According to AM05, Ca2CdPBi (Cmc21, #36) (remark: doubtful: it includes the strain energy of another functional's geometry) has an energy of formation of -0.75 eV/atom.

At the rev-vdW-DF2 level, TaW3Se7Te (P3m1, #156) shows an energy of formation of -0.50 eV/atom.

According to r²SCAN, V2Ir5Mn (Amm2, #38) (remark: doubtful) has an energy of formation of -0.51 eV/atom.

At the PET-MAD-S 1.6 (machine-learned potential) level, BeAg2TiTe4 (Ama2, #40) shows an energy of formation of -0.36 eV/atom.

According to SevenNet-l3i5 (machine-learned potential), Ni3Cu5 (P4mm) has an energy of formation of 0.00 eV/atom.

According to HSE, YCo2P2 (I4/mmm, #139) (remark: doubtful: it includes the strain energy of another functional's geometry) has an energy of formation of -1.02 eV/atom.

According to r2SCAN+SOC, Na2MgBr2Cl2 (I4/mmm) has an energy of formation of -1.91 eV/atom.

At the r²SCAN level, SrScAgTe3 (C2/m, #12) shows an energy of formation of -1.27 eV/atom.

According to BEEF-vdW, Re3HfS4Te4 (R3m, #160) (remark: doubtful: it includes the strain energy of another functional's geometry) has an energy of formation of -0.49 eV/atom.

At the r²SCAN level, Pb3Fe2O4Cl2 (I4/mmm) shows an energy of formation of -1.21 eV/atom.

According to HSE, Pd6Ni (C2/m) has an energy of formation of -0.16 eV/atom.

According to SevenNet-l3i5 (machine-learned potential), Sr2RhNiSi2 (P-4m2, #115) has an energy of formation of -0.66 eV/atom.

According to LDA, Sn3S2Se4 (P-3m1, #164) (ordered, space group P-3m1, 17% unlike pairs) (remark: doubtful: it includes the strain energy of another functional's geometry) has an energy of formation of -0.38 eV/atom.

According to SCAN, Ti6NbWFe4 (I4/mmm, #139) (remark: doubtful: it includes the strain energy of another functional's geometry) has an energy of formation of -0.21 eV/atom.

According to RPA@r2SCAN, iridium monosilicide (IrSi) (Pmmn, #59) has an energy of formation of -0.52 eV/atom. In experiments on IrSi (Pnma), the formation enthalpy is -128 kJ/mol (298 K).

At the LDA level, Ca2Li2STeF2 (P4mm, #99) shows an energy of formation of -2.51 eV/atom.

According to TM, Ca3Bi3As2PS3 (Cm, #8) (remark: doubtful: it includes the strain energy of another functional's geometry) has an energy of formation of -0.99 eV/atom.

According to GGA-PBEsol, Ba3GaO4F (I4/mcm, #140) has an energy of formation of -2.76 eV/atom.

According to rMS-RPBEl, Ba2VO3 (C2/m, #12) (remark: doubtful: it includes the strain energy of another functional's geometry) has an energy of formation of -2.02 eV/atom.

At the MACE-MPA-0 (machine-learned potential) level, Cd2Zn2Hg2S3Se3 (P1, #1) (ordered, space group P1, 56% unlike pairs) shows an energy of formation of -0.50 eV/atom.

According to MS1, Pt5S5O3 (Cm, #8) (remark: doubtful: it includes the strain energy of another functional's geometry) has an energy of formation of -0.23 eV/atom.

At the PET-OMAD-S (machine-learned potential) level, Au3Bi3Te5Se (Cm, #8) shows an energy of formation of -0.06 eV/atom.

At the r2SCAN+D3(BJ) level, C16H12Se2 (P21) shows an energy of formation of -0.01 eV/atom.

According to OFR2, C3H6S (P21/c) (remark: doubtful: it includes the strain energy of another functional's geometry) has an energy of formation of -0.07 eV/atom.